Calculated properties

Calculations on a nearest-neighbor Al(Hf)–W(Hf) pair in monoclinic hafnium dioxide in P21/c, monoclinic (charge 0, spin 1/2, about C1 symmetry, nucleus: Hf with 7 O at 2.03 to 2.31 Å, 3.49 Å from the atom with the most spin) with r2SCAN on HSE06 geometries yield a N↑ − N↓ in the atom's Voronoi cell of 0.004 electrons.